Simulation summary

According to r2SCAN, manganese interstitial in amorphous HfO2 (defect charge +3, energetically preferred site of each cell, arithmetic mean over cells) (remark: this method missed its lab check; a learned potential made the glass) has a first-neighbour distance of the Mn atom of 1.84 Å.